With harmonic transition-state theory on RPBE//rev-vdW-DF2, we obtain for the surface reaction NH3_ads → NH2_ads + H_ads on Mo(110) with 6.2 × 10¹⁴ cm⁻² of preadsorbed Br (1.12 nm² of surface per periodic cell) (remark: any barrier to entering the layer is left out) a log10 of the probability of reaction per impinging gas molecule at 300 °C, provided the layer does not block it of -7.9.